DFT results

Formula	Symmetry	Theory	Result
orthorhombic Cs3LaSb2	Ibam	HSE06 hybrid DFT	calculated smallest valence-to-conduction band separation at the same k-point 1.63 eV
CaFeO3	P21/c	PBE0	heat of formation -2.07 eV per atom